CaTaWC (Amm2, No. 38) by r2SCAN => ΔEf -0.20 eV per atom
Li3CaCuTe3 (R3m, No. 160) by AFQMC on cohesion (against r2SCAN+rVV10) => AFQMC correction to E_coh -0.18 eV per atom
Fe3Ag (Pm-3m, No. 221) by r2SCAN => V/N 13.4 Å³/atom
Ca2LaYMg2Ta2O12 (P1, No. 1) by r2SCAN => density 6.26 g/cm3, E_hull (compound itself excluded from the hull) 1 meV per atom, cohesive energy per atom 6.69 eV per atom
AlPO4 (P-1, No. 2) by r2SCAN => bulk elastic modulus 51 GPa [experiment: AlPO4 (phase not stated): bulk modulus 36 GPa]
Cu3Al2O6 (C2/m) by r2SCAN+U => V/N 9.6 Å³/atom
NiFeHfO5 (Pbam, No. 55) by r2SCAN+U => density 7.80 g/cm3, E_hull (compound itself excluded from the hull) 141 meV per atom
Y2CoVN4 (P2_1, No. 4) by r2SCAN => V/N 11.5 Å³/atom